Within GGA-PBEsol, the neutral point defect V$_{\mathrm{N}}$ (site 3 of 4) in Sc$_{5}$In$_{3}$N$_{8}$ (Pmmm, No. 47) (32-atom cell, from the pure elements) is found to have a defect formation enthalpy ΔH$_{f}$ of 2.60 eV.

Within HSE, the neutral point defect La$_{\mathrm{Ga}}$ in La$_{2}$Cu$_{3}$Ga (Fmmm, No. 69) (36-atom cell, from the pure elements) (remark: doubtful: it includes the strain energy of another functional's geometry) is found to have a defect formation enthalpy ΔH$_{f}$ of 2.15 eV.

Within SCAN+rVV10, a neutral In vacancy (site 6 of 7) in In7P4As2Sb (Cm) (42-atom cell, from the pure elements) (remark: doubtful: it includes the strain energy of another functional's geometry) is found to have a defect formation enthalpy ΔH$_{f}$ of 4.33 eV.

The neutral point defect Ra$_{\mathrm{i}}$ in LiRaFeF$_{6}$ (P312, No. 149) (27-atom cell, from the pure elements) was studied in GGA-PBEsol, where its defect formation enthalpy ΔH$_{f}$ equals -2.46 eV.

Within r2SCAN+SOC, a neutral Mo vacancy (site 3 of 4) in Zr4Mo4CN7 (Pm) (32-atom cell, from the pure elements) (remark: doubtful: it includes the strain energy of another functional's geometry) is found to have a defect formation enthalpy ΔH$_{f}$ of 0.96 eV.

The neutral point defect Ni$_{\mathrm{S}}$ (next to 1 Ni and 3 Rh) in Rh$_{5}$NiS$_{8}$ (I$\bar{4}$m2, No. 119) (28-atom cell, from the pure elements) was studied in r²SCAN, where its defect formation enthalpy ΔH$_{f}$ equals 3.11 eV.

The neutral point defect V$_{\mathrm{Au}}$ (site 3 of 4) in La$_{3}$Au$_{8}$Al$_{3}$ (P$\bar{1}$, No. 2) (28-atom cell, from the pure elements) was studied in r2SCAN+SOC (remark: doubtful: it includes the strain energy of another functional's geometry), where its defect formation enthalpy ΔH$_{f}$ equals 1.77 eV.

Within GGA-PBEsol, the neutral point defect V$_{\mathrm{Ga}}$ (site 5 of 6) in InGa$_{6}$As$_{5}$Sb$_{2}$ (Imm2, No. 44) (28-atom cell, from the pure elements) is found to have a defect formation enthalpy ΔH$_{f}$ of 1.52 eV.

A neutral Ta vacancy in Ti3TaN (Pm-3m) (40-atom cell, from the pure elements) was studied in optB86b-vdW (remark: doubtful: it includes the strain energy of another functional's geometry), where its defect formation enthalpy ΔH$_{f}$ equals 2.14 eV.

The neutral point defect V$_{\mathrm{Si}}$ (next to 4 Hf, 4 Si and 1 Ti) in HfTiNbSi$_{6}$ (Cm, No. 8) (36-atom cell, from the pure elements) was studied in LDA (remark: doubtful: it includes the strain energy of another functional's geometry), where its defect formation enthalpy ΔH$_{f}$ equals 2.08 eV.

Within GGA-PBEsol, the neutral point defect V$_{\mathrm{In}}$ (next to 2 As and 2 P) in In$_{3}$PAsSb (P$\bar{4}$m2, No. 115) (24-atom cell, from the pure elements) (remark: doubtful) is found to have a defect formation enthalpy ΔH$_{f}$ of 3.56 eV.

Within GGA-PBEsol, the neutral point defect V$_{\mathrm{Br}}$ (5-fold site) in RbCu$_{2}$Br$_{3}$ (Cmcm, No. 63) (24-atom cell, from the pure elements) is found to have a defect formation enthalpy ΔH$_{f}$ of 3.38 eV.